Q: What does PBEsol, with HSE06's band energies give for InGaAl2O6 [C2/c]?
A: The m*_DOS,h (HSE06 bands) is 3.14 m_e and the electron weighted mobility μ_w (mobility × DOS mass^(3/2)) is 26 cm²/Vs.